Simulation summary

1. As vacancy near the Al₂O₃/cation-terminated In₀.₅Ga₀.₅As(001) interface, distance into In₀.₅Ga₀.₅As from interface 1 of 2.0 Å, interface 1 being the upper (001) face of In₀.₅Ga₀.₅As with cation termination, against Al₂O₃, neighbours 2 Ga + 2 In: HISS (remark: one site in one model; a metastable level in HSE06; the same calculation in HSE06 missed its lab check) transition level above valence band of In0.5Ga0.5As (+3/+2) 0.36 eV